Calculated properties

1. SiCl adlayer on the Rh(100) surface, A = 1.16 nm²: RPBE//rev-vdW-DF2 (remark: at best metastable in rev-vdW-DF2; a forced packing, past saturation) average formation energy per adsorbate at a coverage of 11.2 nm⁻², relative to gas-phase SiH4, HCl and H2 -1.88 eV
2. acac adsorbates on Ni2Al3(10-11) with Al termination, 1.93 nm² cell, acac: acetylacetonate: RPBE//rev-vdW-DF2 (remark: not checked against measurements; at best metastable in rev-vdW-DF2; a forced packing, past saturation) average formation energy per adsorbate at a coverage of 4.1 nm⁻², relative to gas-phase CH4, H2O and H2 6.05 eV
3. nickel adatom layer on the aluminum-terminated NiAl(100) surface, A = 1.0 nm²: optB88-vdW//rev-vdW-DF2 (remark: not checked against measurements; lies above a mixture of thinner and denser layers in rev-vdW-DF2) E_f per adsorbate at 14.1 nm⁻² (average, referenced to bulk Ni) -0.19 eV, E_f per adsorbate at 16.1 nm⁻² (average, referenced to bulk Ni) -0.13 eV
4. an adlayer of CN on Al/Cu-terminated θ-CuAl2(101), 1.41 nm² cell: r²SCAN+rVV10//rev-vdW-DF2 (remark: not checked against measurements; the surface itself rearranges; at best metastable in rev-vdW-DF2) average formation energy per adsorbate at a coverage of 5.7 nm⁻², relative to gas-phase CH4, NH3 and H2 2.55 eV